- Cr adatom at a close-packed Ag(100) step: transition-state theory on RPBE with r2SCAN+rVV10's prefactor (remark: the same calculation in r2SCAN+rVV10 missed its lab check on barriers; the prefactor is assumed, and may be tenfold off) push-out rate per path for descending the step at 25 °C 3.3e+07 s⁻¹, push-out rate per path for descending the step at 100 °C 3.4e+08 s⁻¹, push-out rate per path for descending the step at 250 °C 4.7e+09 s⁻¹, push-out rate per path for descending the step at 400 °C 2e+10 s⁻¹
- Ni adatom at a close-packed Ir(100) step: transition-state theory on RPBE with r2SCAN+rVV10's prefactor (remark: the same calculation in r2SCAN+rVV10 missed its lab check on barriers; functionals disagree on its spin; the prefactor is assumed, and may be tenfold off) push-out rate per path for descending the step at 25 °C 1.8e-14 s⁻¹, push-out rate per path for descending the step at 100 °C 3.5e-09 s⁻¹, push-out rate per path for descending the step at 250 °C 0.0037 s⁻¹, push-out rate per path for descending the step at 400 °C 8.2 s⁻¹
- single tantalum adatom at an A-type step, with its square microfacet, on Os(0001): transition-state theory on PBEsol with r2SCAN+rVV10's prefactor (remark: the same calculation in r2SCAN+rVV10 missed its lab check on barriers; the prefactor is assumed, and may be tenfold off) push-out rate per path for descending the step at 25 °C 0.00038 s⁻¹, push-out rate per path for descending the step at 100 °C 0.56 s⁻¹, push-out rate per path for descending the step at 250 °C 2300 s⁻¹, push-out rate per path for descending the step at 400 °C 230000 s⁻¹
- a single Hf adatom at an A step (with a square microfacet) of Ni(111): transition-state theory on RPBE (remark: the same calculation in r2SCAN+rVV10 missed its lab check on barriers; the prefactor is assumed, and may be tenfold off) push-out rate per path for descending the step at 25 °C 6.9e+09 s⁻¹, push-out rate per path for descending the step at 100 °C 2.1e+10 s⁻¹, push-out rate per path for descending the step at 250 °C 7.3e+10 s⁻¹
- Pt adatom at a close-packed Rh(100) step: transition-state theory on PBEsol (remark: the same calculation in r2SCAN+rVV10 missed its lab check on barriers; the prefactor is assumed, and may be tenfold off) push-out rate per path for descending the step at 25 °C 2.4e-10 s⁻¹, push-out rate per path for descending the step at 100 °C 6.2e-06 s⁻¹, push-out rate per path for descending the step at 250 °C 0.67 s⁻¹, push-out rate per path for descending the step at 400 °C 410 s⁻¹